* AuCu2VSe4 [P-42m]: TM effective mass of electrons 1.47 m0
* KAlSi [P-6m2]: AK13 (remark: doubtful) effective mass of electrons 0.81 m0
* K2PdH6 [Fm-3m]: r²SCAN effective mass of electrons 0.59 m0
* ordered Mg0.25Cd0.75Se0.25Te0.75 [Cm]: WC effective mass of electrons 0.08 m0
* Hg3Te2I2 [I213]: vdW-DF-cx effective mass of electrons 0.44 m0
* Cs4AuHCl2 [P2/m]: r²SCAN effective mass of electrons 0.53 m0
* CsAcTe2 [P63/mmc]: GGA-PBEsol effective mass of electrons 0.48 m0
* ordered In0.25Al0.25Ga0.5As0.5Sb0.5 [Pm]: r²SCAN effective mass of electrons 0.06 m0
* ScCN2F [Cmcm]: GGA-PBEsol effective mass of electrons 0.54 m0
* Cu2ZnSiSSe3 [Cm]: WC effective mass of electrons 0.10 m0
* KAlS3 [Cmc21]: BEEF-vdW effective mass of electrons 0.82 m0
* Li3YAs2 [P-3m1]: r²SCAN effective mass of electrons 0.33 m0
* CsLiZrBr4Cl2 [C2]: AM05 (remark: doubtful) effective mass of electrons 3.37 m0
* ordered Ba2.5Ca0.5SrTa2O9 [P-6]: r²SCAN effective mass of electrons 1.31 m0
* ordered MgGe2TeS0.5Se1.5 [Cm]: r²SCAN effective mass of electrons 0.28 m0
* Cd2HgSTe2 [Imm2]: LAK effective mass of electrons 0.07 m0